At the r2SCAN+rVV10 level, SnLa₂CaO [P4/mmm] shows a calcium electric field gradient (V_zz) of -3.41 ×10²¹ V/m², a quadrupole asymmetry parameter for calcium of 0.00, a Ca quadrupolar coupling constant C_Q (absolute value) of 3.37 MHz, a maximum calcium nuclear quadrupole resonance (NQR) frequency of 0.722 MHz, a lanthanum electric field gradient (V_zz) of -9.61 ×10²¹ V/m² and a quadrupole asymmetry parameter for lanthanum of 0.35. According to r2SCAN meta-GGA, Ga₂RhZr₂ [C2/m] has a rhodium electric field gradient (V_zz) of -6.21 ×10²¹ V/m² and a quadrupole asymmetry parameter for rhodium of 0.14. According to r2SCAN meta-GGA, Os₂ReLa₂B₅ [C2] has a lanthanum electric field gradient (V_zz) of -19.0 ×10²¹ V/m², a quadrupole asymmetry parameter for lanthanum of 0.33, a La quadrupolar coupling constant C_Q (absolute value) of 94.5 MHz, a maximum lanthanum nuclear quadrupole resonance (NQR) frequency of 20.0 MHz, a rhenium electric field gradient (V_zz) of 54.3 ×10²¹ V/m² and a quadrupole asymmetry parameter for rhenium of 0.49. According to r2SCAN meta-GGA, ZnCoSc₄ [C2/c] has a cobalt electric field gradient (V_zz) of 6.61 ×10²¹ V/m², a quadrupole asymmetry parameter for cobalt of 0.91, a Co quadrupolar coupling constant C_Q (absolute value) of 67.1 MHz, a maximum cobalt nuclear quadrupole resonance (NQR) frequency of 13.1 MHz, a zinc electric field gradient (V_zz) of -3.42 ×10²¹ V/m² and a quadrupole asymmetry parameter for zinc of 0.46. According to r2SCAN meta-GGA, Ir₅Rh₃Fe₂ [C2/m] has an iron electric field gradient (V_zz) of -1.27 ×10²¹ V/m² and a quadrupole asymmetry parameter for iron of 0.77. At the r2SCAN meta-GGA level, Ag5Au4Zn2 [P2/m] shows a zinc electric field gradient (V_zz) of -2.66 ×10²¹ V/m², a quadrupole asymmetry parameter for zinc of 0.94, a Zn quadrupolar coupling constant C_Q (absolute value) of 7.84 MHz and a maximum zinc nuclear quadrupole resonance (NQR) frequency of 2.09 MHz. According to r2SCAN+rVV10, C₆H₆N₄O [P2₁/c] has an oxygen electric field gradient (V_zz) of -14.4 ×10²¹ V/m², a quadrupole asymmetry parameter for oxygen of 0.26, an O quadrupolar coupling constant C_Q (absolute value) of 8.91 MHz and a maximum oxygen nuclear quadrupole resonance (NQR) frequency of 2.64 MHz. At the r2SCAN meta-GGA level, Sr2RuGaN [P4/mmm] shows a nitrogen electric field gradient (V_zz) of -5.25 ×10²¹ V/m², a quadrupole asymmetry parameter for nitrogen of 0.00, a N quadrupolar coupling constant C_Q (absolute value) of 2.60 MHz and a maximum nitrogen nuclear quadrupole resonance (NQR) frequency of 1.95 MHz. At the r2SCAN+rVV10 level, SbTeCl [P3m1] shows a chlorine electric field gradient (V_zz) of 1.20 ×10²¹ V/m², a quadrupole asymmetry parameter for chlorine of 0.00, a Cl quadrupolar coupling constant C_Q (absolute value) of 2.37 MHz and a maximum chlorine nuclear quadrupole resonance (NQR) frequency of 1.18 MHz. At the r2SCAN+rVV10 level, Sb₃SeBr₄Cl₃ [P3m1] shows an antimony electric field gradient (V_zz) of -15.9 ×10²¹ V/m², a quadrupole asymmetry parameter for antimony of 0.05, a Sb quadrupolar coupling constant C_Q (absolute value) of 209 MHz, a maximum antimony nuclear quadrupole resonance (NQR) frequency of 62.6 MHz, a selenium electric field gradient (V_zz) of -0.47 ×10²¹ V/m² and a quadrupole asymmetry parameter for selenium of 0.00. At the r2SCAN meta-GGA level, CeFeSi-type TiTbGe shows a titanium electric field gradient (V_zz) of -0.53 ×10²¹ V/m², a quadrupole asymmetry parameter for titanium of 0.00, a Ti quadrupolar coupling constant C_Q (absolute value) of 3.14 MHz, a maximum titanium nuclear quadrupole resonance (NQR) frequency of 0.672 MHz, a germanium electric field gradient (V_zz) of 1.46 ×10²¹ V/m² and a quadrupole asymmetry parameter for germanium of 0.00. According to r2SCAN+rVV10, PdAu2Sb6 [P-31m] has a palladium electric field gradient (V_zz) of -1.85 ×10²¹ V/m², a quadrupole asymmetry parameter for palladium of 0.00, a Pd quadrupolar coupling constant C_Q (absolute value) of 29.6 MHz, a maximum palladium nuclear quadrupole resonance (NQR) frequency of 8.87 MHz, an antimony electric field gradient (V_zz) of 4.61 ×10²¹ V/m² and a quadrupole asymmetry parameter for antimony of 0.98.